compound, system, functional, remark, number of the slab's bonds left broken
hydrogen-terminated silicon (100) in the 2×1 reconstruction (one H at each end of every dimer), "one impact of a neutral 25 eV H atom, at normal incidence onto a 0 K slab, aimed 0.1 Å from the highest Si, flight line 0.58 Å from H (height 1.4 Å above the top) and 0.10 Å from Si (at the top)", r2SCAN molecular dynamics, "not checked against measurements; the pseudopotentials make the closest collision's repulsion too low; a longer run might end differently; one trajectory, not a mean", 0.00